First-principles data

CuZnPtO₄ (space group Imma, orthorhombic), 600 K | r2SCAN | κL along a: 11 W/m-K | lattice contribution to the b-axis thermal conductivity: 18 W/m-K | lattice thermal conductivity along the c axis: 9.8 W/m-K